Calculated properties

PBEsol predicts that a sheet of BiSbTe3 has an ionization energy of 5.1 eV.

LDA gives a (0001) film of SiO2 (about 13 Å thick, with Se for the outermost O) an ionization energy of 6.6 eV.

PBEsol gives the Mg2 O3 Zn1 (10-10) surface (P-3m1) (slab thickness = 5.2 Å) an ionization energy of 5.6 eV.

vdW-DF-C09 gives the O5 Ti1 W1 (100) surface (Pmn21) (slab thickness = 7.6 Å) an ionization energy of 6.8 eV.